Q: What does PET-MAD-S 1.6 (machine-learned potential) give for Mg4SiGeSe8 (F-43m)?
A: The aggregate shear-wave velocity VS is 2.777 km s⁻¹ and the elastic Debye temperature θD is 325.5 K.

Q: What does DFT (PBEsol) give for tetragonal Fe5Ir (P4/mmm, No. 123)?
A: The aggregate shear-wave velocity VS is 3.025 km s⁻¹ and the elastic Debye temperature θD is 444.8 K.

Task: estimate the DFT (PBEsol) result for Al2PN (Cm).
Answer: aggregate shear-wave velocity VS 4.826 km s⁻¹ and elastic Debye temperature θD 655.1 K

Task: estimate the PET-OMat-S (machine-learned potential) result for hexagonal Sc6Ni3PtCu6 (P-6, No. 174).
Answer: aggregate shear-wave velocity VS 2.248 km s⁻¹ and elastic Debye temperature θD 297.5 K

Q: What does DFT (PBEsol) give for tetragonal Fe3Co2Ni3 (P4mm, No. 99)?
A: The aggregate shear-wave velocity VS is 2.769 km s⁻¹ and the elastic Debye temperature θD is 420.9 K.

Task: estimate the DFT (PBEsol) result for Pd5Ni2 (I4/mmm).
Answer: aggregate shear-wave velocity VS 2.416 km s⁻¹ and elastic Debye temperature θD 340.4 K

Q: What does DFT (PBEsol) give for cubic Mn4Co8ZnIn3 (Pm-3m, No. 221)?
A: The aggregate shear-wave velocity VS is 2.874 km s⁻¹ and the elastic Debye temperature θD is 415.1 K.

Q: What does DFT (r2SCAN) give for orthorhombic La2YLuO4Te2 (Amm2, No. 38)?
A: The aggregate shear-wave velocity VS is 2.032 km s⁻¹ and the elastic Debye temperature θD is 248.0 K.